## SrLaY2Co (P4/mmm)
r²SCAN results
states at the Fermi level: 0.81 per eV per atom

## Sc6SeS3 (P21/m)
r²SCAN results
states at the Fermi level: 0.47 per eV per atom

## Sc2MoAl3 (R-3m)
r²SCAN results
states at the Fermi level: 0.52 per eV per atom

## IrAu8 (I4/mmm)
r²SCAN results
states at the Fermi level: 0.53 per eV per atom

## monoclinic SrCuZn11 (C2/m)
r²SCAN results
states at the Fermi level: 0.31 per eV per atom

## Mg4Pt5Sn6 (R3m)
r²SCAN results
states at the Fermi level: 0.38 per eV per atom

## KTe2I8 (C2/m)
r2SCAN+rVV10 results
states at the Fermi level: 0.093 per eV per atom

## cubic ScPdCuZn (F-43m)
r²SCAN results
states at the Fermi level: 0.49 per eV per atom

## tetragonal Sr3Ta5O15 (P4/mbm)
r²SCAN results
states at the Fermi level: 0.11 per eV per atom

## rhombohedral Mg3RhZn8 (R3m)
r²SCAN results
states at the Fermi level: 0.21 per eV per atom

## orthorhombic Ti2NiRh2 (Cmc21)
r²SCAN results
states at the Fermi level: 0.55 per eV per atom

## monoclinic Ta3VRu (C2/m)
r²SCAN results
states at the Fermi level: 0.58 per eV per atom